Simulation summary

GW (G0W0 from PBE) gives cubic perovskite ZrSrO₃ (at 7.5 GPa) a theoretical minimum vertical band gap of 5.284 eV.

PBE0 predicts that InAlSb2 (space group P-4m2) (+1.6% uniaxial strain along [001]) has a theoretical minimum vertical band gap of 1.877 eV.

HSE06 hybrid DFT predicts that TiSi2O6 (space group C222) (at 3 GPa) has a theoretical minimum vertical band gap of 6.242 eV.

GLLB-SC gives Zn₂MgTe₃ (space group Cm, No. 8) (+2% uniaxial strain along [100]) a theoretical minimum vertical band gap of 2.071 eV.

HSE06@PBE gives AlInGa₆N₈ (space group P4̄2m, No. 111) a theoretical minimum vertical band gap of 2.770 eV.

PBE0 predicts that HfZrCa₂O₆ (space group P4/mmm, No. 123) has a theoretical minimum vertical band gap of 5.863 eV.

HSE06@PBE predicts that SnSi7C8 (space group P3m1) (+1.5% shear strain between [0001] and [1-100]) has a theoretical minimum vertical band gap of 3.479 eV.

HSE06@PBE gives ZrSi₂O₆ (space group C2, No. 5) (+2% uniaxial strain along [100]) a theoretical minimum vertical band gap of 7.061 eV.